Simulation summary

Compound, Space group, System, Theory, Remark, Formation enthalpy [eV]
La₂Rh₃Au, No. 166, "neutral Vac_Rh defect, 24-atom simulation cell, with respect to the elemental phases", OFR2, doubtful: it includes the strain energy of another functional's geometry, 1.91
Y₃Ru₂Al₉, No. 71, "neutral Vac_Al defect (10-fold site), 42-atom simulation cell, with respect to the elemental phases", r2SCAN, -, 2.12
Hf4PtSe6Te4, P3m1, "neutral Se vacancy (site 2 of 6), 45-atom cell, from the pure elements", HSE06+D3(BJ), doubtful: it includes the strain energy of another functional's geometry, 4.46
MgCd3Se2Te2, P3m1, "neutral Te interstitial, 48-atom cell, from the pure elements", optPBE-vdW, doubtful: it includes the strain energy of another functional's geometry, 1.62
Mg₂Hf₂Ti, No. 139, "neutral Hᵢ defect, 25-atom simulation cell, with respect to the elemental phases", r2SCAN, -, -0.71
ordered Ge₀.₉₃₇₅Si₀.₀₆₂₅, No. 8, "neutral Si_Ge defect (site 14 of 15), in the germanium-rich limit, using a cell of 64 atoms", r2SCAN, "doubtful: the k-mesh, or the interpolation on it, may be too coarse", -0.21
Mg₃GeSi₄N₈, No. 5, "neutral Vac_Si defect (site 1 of 3), 32-atom simulation cell, with respect to the elemental phases", LDA, doubtful: it includes the strain energy of another functional's geometry, 5.99
ScIn₆AlN₈, No. 12, "neutral Vac_N defect (site 3 of 4), 32-atom simulation cell, with respect to the elemental phases", r2SCAN, -, 2.86
Mg3Y3PdGa2, P31m, "neutral Pd-on-Mg antisite, 27-atom cell, from the pure elements", PBEsol, -, -0.31
BaMgPdZn, R3m, "neutral Mg-on-Pd antisite, 32-atom cell, from the pure elements", r2SCAN, -, 1.76
In₂SSeTe, -, "neutral Vac_In defect (5-fold site) in a sheet, 35-atom simulation cell, with respect to the elemental phases", HSE06, doubtful: it includes the strain energy of another functional's geometry, 1.79
Ca₅Ge₃H, No. 140, "neutral Vac_Ge defect (9-fold site), 36-atom simulation cell, with respect to the elemental phases", SOGGA11, doubtful: it includes the strain energy of another functional's geometry, 1.09
Chevrel-phase YMo6S8, R-3, "neutral Y interstitial, 30-atom cell, from the pure elements", PBEsol, -, -0.73
TiIr₂Ga, No. 139, "neutral Ir_Ga defect, 32-atom simulation cell, with respect to the elemental phases", r2SCAN, -, 1.38
Fe₇Ni, No. 166, "neutral Vac_Fe defect (site 2 of 4), in the iron-rich limit, using a cell of 32 atoms", r2SCAN, -, 1.58
Rb2KPdF6, I4/m, "neutral K-on-Rb antisite, 30-atom cell, from the pure elements", HSE06, doubtful: it includes the strain energy of another functional's geometry, 0.03
Rb₅H₃Cl₂, No. 12, "neutral Vac_Cl defect, 30-atom simulation cell, with respect to the elemental phases", r2SCAN, -, 4.83
YRhPt, No. 74, "neutral Rh_Pt defect, 36-atom simulation cell, with respect to the elemental phases", r²SCAN+SOC, doubtful: it includes the strain energy of another functional's geometry, 0.56
MgCdZnSe₃, No. 8, "neutral Se_Mg defect, 36-atom simulation cell, with respect to the elemental phases", AM05, doubtful: it includes the strain energy of another functional's geometry, 3.75
BaPt₄In, No. 216, "neutral Heᵢ defect, 24-atom simulation cell, with respect to the elemental phases", PBEsol, -, 2.49
Pd₄Au₃Al, No. 139, "neutral Vac_Au defect (next to 4 Al and 8 Pd), 32-atom simulation cell, with respect to the elemental phases", vdW-DF3-opt2, doubtful: it includes the strain energy of another functional's geometry, 1.05
Ti₄NbCN₄, No. 160, "neutral Vac_Ti defect (site 3 of 4), 40-atom simulation cell, with respect to the elemental phases", PBEsol, doubtful, 3.55
HfAuAg, I4mm, "neutral H interstitial, 27-atom cell, from the pure elements", SevenNet-0 (machine-learned potential), -, 0.10
ordered In₀.₃₇₅Al₀.₆₂₅P, No. 160, "neutral Vac_P defect (site 3 of 8), 48-atom simulation cell, with respect to the elemental phases", PET-OMat-S (machine-learned potential), -, 1.95
ordered ZnSe₀.₇₅Te₀.₂₅, No. 38, "neutral Zn_Te defect, 32-atom simulation cell, with respect to the elemental phases", HSE06, doubtful: it includes the strain energy of another functional's geometry, 4.16
In4Ga2PAs5, Pmm2, "neutral As vacancy (site 5 of 5), 24-atom cell, from the pure elements", PBEsol, -, 2.29
AgAlGeS₄, No. 82, "neutral Vac_S defect, 35-atom simulation cell, with respect to the elemental phases", SCAN+rVV10, doubtful: it includes the strain energy of another functional's geometry, 2.53
Y2ZrO5, C2/c, "neutral Y interstitial, 32-atom cell, from the pure elements", PET-OMat-S (machine-learned potential), -, 3.36
Co₄PtNi₄, No. 139, "neutral Vac_Co defect, 27-atom simulation cell, with respect to the elemental phases", r2SCAN, -, 1.62
BaGeOsO₆, No. 149, "neutral Baᵢ defect, 27-atom simulation cell, with respect to the elemental phases", PBEsol, -, -1.42
Ca₂AuCu, No. 123, "neutral Vac_Au defect, 32-atom simulation cell, with respect to the elemental phases", r2SCAN, -, 1.67
In₂Ga₃As₄Sb, No. 8, "neutral Cuᵢ defect, 30-atom simulation cell, with respect to the elemental phases", SevenNet-0 (machine-learned potential), -, 1.03